Computed values

C1 N1 Zr3 [R-3, no. 148]; PW91; DOS within ~0.2 eV of EF: 0.733 states/eV per atom
Co3 Cu3 Fe2 [P4mm, no. 99], +3.6% biaxial strain in the (001) plane, other dimensions held; LDA; DOS within ~0.2 eV of EF: 0.866 states/eV per atom; spin polarization P close to the Fermi level: -60.33 %; largest single-site spin moment (m_max): 2.835 Bohr magnetons
WPtSe4 [P3m1]; r2SCAN+rVV10; DOS within ~0.2 eV of EF: 0.177 states/eV per atom
In1 Mg1 Sn2 [Fm-3m, no. 225], on the lattice of Sn2AuIn; GGA-PBEsol (remark: doubtful); DOS within ~0.2 eV of EF: 0.483 states/eV per atom; mean carrier speed at the Fermi energy: 9.029 10⁵ m/s
Hf1 Si6 W2 [C222, no. 21]; GGA-PBEsol (remark: doubtful: the average over energy may be far from the value at the Fermi level itself, and can even change the other way); DOS within ~0.2 eV of EF: 0.268 states/eV per atom
Pt2 Se6 Zr1 [P-3m1, no. 164]; GFN1-xTB (tight binding) (remark: doubtful: it relaxed to a cell whose proportions differ from the given one's by over 8%); DOS within ~0.2 eV of EF: 0.401 states/eV per atom
CdI2-type TiTe2, -2.4% biaxial strain in the (0001) plane, other dimensions held; r2SCAN+D3(BJ); DOS within ~0.2 eV of EF: 0.422 states/eV per atom; mean carrier speed at the Fermi energy: 4.564 10⁵ m/s; elastic strain energy: 11.21 meV atom⁻¹; mean in-plane stress σ∥ (positive = tensile): -2.788 GPa
Zr2AlC MAX phase [P63/mmc, no. 194], -2% biaxial strain in the (0001) plane; r²SCAN; DOS within ~0.2 eV of EF: 0.323 states/eV per atom; elastic strain energy: 13.62 meV atom⁻¹; mean in-plane stress σ∥ (positive = tensile): -6.450 GPa
Hf1 N4 Nb2 Zr1 [P2/m, no. 10], +1.6% biaxial strain in the (001) plane; GGA-PBEsol; DOS within ~0.2 eV of EF: 0.354 states/eV per atom; elastic strain energy: 7.786 meV atom⁻¹; mean in-plane stress σ∥ (positive = tensile): 7.363 GPa
δ-TiN; LDA; DOS within ~0.2 eV of EF: 0.406 states/eV per atom; mean carrier speed at the Fermi energy: 7.268 10⁵ m/s
Al1 Co1 Ta1 Ti1 [Pmmm, no. 47], +3.38% shear strain between [001] and [100]; r²SCAN; DOS within ~0.2 eV of EF: 1.007 states/eV per atom; mean carrier speed at the Fermi energy: 3.411 10⁵ m/s
Hg1 In1 Pt1 [P3m1, no. 156], -1.2% biaxial strain in the (0001) plane; WC; DOS within ~0.2 eV of EF: 0.399 states/eV per atom
isoferroplatinum (Pt3Fe); GGA-PBEsol (remark: not the ground state); DOS within ~0.2 eV of EF: 1.155 states/eV per atom; mean carrier speed at the Fermi energy: 3.146 10⁵ m/s; spin polarization P close to the Fermi level: -38.38 %; VRH shear modulus G: 90.98 GPa; Young's modulus (Voigt–Reuss–Hill average): 244.1 GPa; single-crystal elastic constant C12: 213.4 GPa
Ag1 Al3 Fe1 Ni3 [P4mm, no. 99]; SCAN; DOS within ~0.2 eV of EF: 0.555 states/eV per atom
Li [Im-3m]; TPSS; DOS within ~0.2 eV of EF: 0.472 states/eV per atom; mean carrier speed at the Fermi energy: 8.568 10⁵ m/s
Bi3Se2S [P-3m1]; GGA-PBEsol (remark: doubtful); DOS within ~0.2 eV of EF: 0.476 states/eV per atom